First-principles data

Ti5N4 [I4/m] was studied in GGA-PBEsol, where its density of states within about 0.2 eV of the Fermi level equals 0.541 states/eV per atom. scheelite-type LaAsO4 was studied in GGA-PBEsol, where its formation energy equals -2.43 eV/atom. Measurements on LaAsO4 (P21/c) find a formation enthalpy of -1556.9 kJ/mol (298 K).